Formula & Symmetry & System & Functional & Remark & Static permittivity & experiment \\
\hline
rubidium hexachlorozirconate & No. 164 & - & r²SCAN & - & 9 & - \\
SrAgO$_{2}$ & No. 12 & uniaxial strain ε = +2.4% along [001] & GGA-PBEsol & doubtful & 19 & - \\
NaAg$_{2}$BiBr$_{3}$Cl$_{3}$ & No. 1 & - & GGA-PBEsol & - & 13 & - \\
AgInSnO$_{4}$ & No. 82 & - & r²SCAN+D3(BJ) & doubtful: it relaxed to a cell whose proportions differ from the given one's by over 8% & 10 & - \\
CsAcTeSe & No. 160 & uniaxial strain ε = +1% along [11$\bar{2}$0] & r²SCAN & - & 11 & - \\
LiTaPtZn & No. 216 & - & GGA-PBEsol & doubtful & 30 & - \\
Ga4AlP4As & Imm2 & -0.8% biaxial strain in the (010) plane & GGA-PBEsol & doubtful & 13 & - \\
magnesium aluminium oxide & No. 63 & +1% strain along [001], no Poisson relaxation & r²SCAN & - & 14 & unstrained MgAl2O4 (spinel, Fd-3m): static permittivity 8 (single crystal, at 1 MHz) \\
Rb$_{4}$HCl$_{3}$ & No. 65 & - & GGA-PBEsol & - & 7 & - \\
anatase (titanium(IV) oxide) & - & +1.5% strain along [100], no Poisson relaxation & r²SCAN & - & 59 & unstrained TiO2 (anatase, I41/amd): static permittivity 31 \\
Mg$_{5}$SeTe$_{4}$ & No. 119 & biaxial ε$_{∥}$ = -1%, (001) plane & GGA-PBEsol & - & 8 & - \\
HgZn$_{4}$S$_{5}$ & No. 82 & +1.6% biaxial strain parallel to (001), zero out-of-plane strain & r²SCAN & - & 11 & - \\
Mg3ZnO2S2 & C2 & - & GGA-PBEsol & - & 8 & - \\
MgZn$_{3}$S$_{2}$Se$_{2}$ & No. 160 & uniaxial strain ε = +1% along [0001] & r²SCAN & - & 9 & - \\
Cs$_{2}$GeF$_{2}$Cl$_{4}$ & No. 139 & at a pressure of 2 GPa & r²SCAN & - & 5 & - \\
rock-salt calcia & No. 225 & at a pressure of 12 GPa & GGA-PBEsol & - & 13 & CaO (Fm-3m) at ambient pressure: static permittivity 11.8 (283 K, at 2 MHz) \\
Ga3Al2P3Sb2 & Imm2 & - & r²SCAN+D3(BJ) & doubtful & 12 & - \\
Cs$_{2}$AgRhCl$_{6}$ & No. 164 & - & r²SCAN & - & 6 & - \\
K$_{2}$ThSnSeS$_{3}$ & No. 6 & - & GGA-PBEsol & - & 26 & - \\
Ca$_{2}$AuO$_{2}$Br & No. 166 & - & r²SCAN & - & 9 & - \\
layered lithium niobite & - & +2% biaxial strain parallel to (10$\bar{1}$0), zero out-of-plane strain & GGA-PBEsol & - & 17 & - \\
ZnMg$_{3}$SeTe$_{3}$ & No. 25 & - & r²SCAN+D4 & - & 8 & - \\
Li$_{2}$LaAlO$_{4}$ & No. 121 & - & r²SCAN+D3(BJ)-ATM & - & 13 & - \\
dibarium germanate & No. 40 & - & r²SCAN+D3(BJ)-ATM & - & 15 & - \\